LaCuZn3 (space group Cmcm) was studied in r²SCAN, where its main component V<sub>zz</sub> of the EFG tensor at La equals -6.29 ×10²¹ V/m², its asymmetry parameter η of the La EFG tensor equals 0.66, its modulus of the lanthanum nuclear quadrupole coupling e²Qq/h equals 31.3 MHz, its highest nuclear quadrupole resonance frequency of lanthanum equals 6.41 MHz, its main component V<sub>zz</sub> of the EFG tensor at Cu equals 4.30 ×10²¹ V/m² and its asymmetry parameter η of the Cu EFG tensor equals 0.22.

tetragonal Ti<sub>2</sub>Pt<sub>2</sub>Cu (space group P4/mbm) was studied in r²SCAN, where its imaginary dielectric function ε<sub>2</sub> (interband only) at 3 eV equals 13 and its imaginary dielectric function ε<sub>2</sub> (interband only) at 5 eV equals 12.

monoclinic KCr<sub>3</sub>S<sub>5</sub> (space group C2/m) was studied in r²SCAN, where its mean Bader basin volume V<sub>Bader</sub> of K equals 21.3 Å3, its mean Bader basin volume V<sub>Bader</sub> of Cr equals 9.6 Å3 and its mean Bader basin volume V<sub>Bader</sub> of S equals 24.5 Å3.

Within r²SCAN, VNi4Zn (space group C2/m) is found to have a plasma frequency ω<sub>p</sub> of 4.29 eV, an RMS Fermi velocity of 3.14 ×10⁵ m/s, an electrical resistivity times electron MFP of 8.85 ×10⁻¹⁶ Ω m², a smallest intraband plasma frequency of 3.26 eV, a max. plasma freq. of 5.65 eV and a best-axis ρλ of 5.40 ×10⁻¹⁶ Ω m².

Within r²SCAN, Pd2NiGa (space group Fmmm) is found to have a modulus of the gallium nuclear quadrupole coupling e²Qq/h of 6.11 MHz and a highest nuclear quadrupole resonance frequency of gallium of 3.11 MHz.

orthorhombic CdNpO<sub>4</sub> (space group Cmmm) was studied in r2SCAN+U, where its Np-projected spin moment magnitude from a calculation with spin-orbit coupling equals 0.88 Bohr magnetons.

orthorhombic Mg<sub>3</sub>Zn<sub>3</sub>Ga<sub>8</sub> (space group Immm) was studied in r²SCAN, where its plasma frequency ω<sub>p</sub> equals 6.34 eV, its RMS Fermi velocity equals 9.35 ×10⁵ m/s, its electrical resistivity times electron MFP equals 12.1 ×10⁻¹⁶ Ω m², its smallest intraband plasma frequency equals 5.80 eV, its max. plasma freq. equals 6.90 eV and its best-axis ρλ equals 10.7 ×10⁻¹⁶ Ω m².

C13H13NOS (space group Pc) was studied in r2SCAN+rVV10, where its mean atomic volume equals 9 Å^3/atom.